monoclinic Sr(OH)2·H2O [Cm, monoclinic]
functional: r²SCAN+rVV10
hole effective mass in the heaviest direction: 15.56 m₀
hole DOS mass: 11.88 m₀
vertical energy spacing from the valence band edge to the next band below: 0.20 eV
smallest separation ΔE_min to the next band for near-edge hole states: 0.01 eV